Simulation summary

Calculations on tetrakis(dimethylamido)zirconium adsorbed on disordered RuO2 layer on Ru(0001), with 3.8 OH per nm² (a model of ruthenium's native oxide) (1.57 nm² cell) with r²SCAN+rVV10 (remark: includes a change of the surface's moments; includes a rearrangement of the surface; one patch of a glass that a learned potential made) yield a shortest Zr–O distance between the molecule and the surface (Zr in the molecule, O in the surface) of 2.17 Å, a shortest N–Ru distance between the molecule and the surface (N in the molecule, Ru in the surface) of 2.06 Å, a relative lengthening of the molecule's most elongated Zr-N bond upon adsorption of 11 % and an adsorbate net charge from Bader analysis of 0.65 e.